Simulation summary

compound & case & functional & remark & reaction energy from separated reactants to separated products [eV] \\
\hline
a Si dangling bond (backed by two Si and one O) near the interface of Al2O3/SiO2 on Si(001) & 0.5 Å into the Si from interface 1, the upper (001) face of Si against SiO2, total charge 0, reaction: Si• + H2 → Si-H + H & r²SCAN & one path at one site in one model; the same calculation in HSE06 missed its lab check & 1.02 \\
Si DB (back bonds: 2 Ge, 1 O) near the HfO$_{2}$/SiO$_{2}$/Si$_{0.75}$Ge$_{0.25}$(001) interface (Si$_{0.75}$Ge$_{0.25}$ pseudomorphic to Si) & 0.4 Å into the Si0.75Ge0.25 from interface 4, the lower (001) face of Si0.75Ge0.25 against SiO2, total charge 0, reaction: Si• + H2 → Si-H + H & RPBE & one path at one site in one model; the same calculation in HSE06 missed its lab check & 1.10 \\
near-interface Si dangling bond (back bonds: 2 Si, 1 O) in a HfO$_{2}$/SiO$_{2}$/Si(001) stack & 0.5 Å into the Si from interface 4, the lower (001) face of Si against SiO2, total charge 0, reaction: Si-H + HF → Si-F + H2 & r²SCAN & one path at one site in one model; not checked against measurements & -1.36 \\
near-interface Ge dangling bond with three Ge back-bonds at GeO$_{2}$/Ge(001) & 1.5 Å into the Ge from interface 2, total charge 0, reaction: Ge• + H2 → Ge-H + H & r2SCAN+rVV10 & one path at one site in one model; not checked against measurements & 1.81 \\
Ga DB (As_2O back-bonded) near Al$_{2}$O$_{3}$/In$_{0.5}$Ga$_{0.5}$As(001) with cation termination & 0.5 Å into the In0.5Ga0.5As from interface 2, the lower cation-terminated (001) face of In0.5Ga0.5As against Al2O3, total charge 0, reaction: Ga• + HF → Ga-F + H & r2SCAN+rVV10 & one path at one site in one model; not checked against measurements & 0.33 \\
near-interface Ge dangling bond with two Si and one Ge back-bonds at SiO$_{2}$ on strain-relaxed Si$_{0.75}$Ge$_{0.25}$(001) & 0.9 Å into the Si0.75Ge0.25 from interface 1, total charge 0, reaction: Ge• + H2 → Ge-H + H & HISS & one path at one site in one model; an end point may not be fully relaxed; the same calculation in HSE06 missed its lab check & 1.19 \\
a Si dangling bond (backed by two Si and one O) near the interface of HfO2 on Si(001) & 0.6 Å into the Si from interface 2, the lower (001) face of Si against HfO2, total charge 0, reaction: Si• + HCl → Si-Cl + H & HSE06 & one path at one site in one model; not checked against measurements & 0.50 \\
SiO$_{2}$ layer on Si(001) (model no. 2) & Si dangling bond (backed by three Si, a centre of the Pb family) near the interface, 1.2 Å into the Si from interface 2, total charge 0, reaction: Si• + H2 → Si-H + H & RPBE & one path at one site in one model; the same calculation in HSE06 missed its lab check & 1.36 \\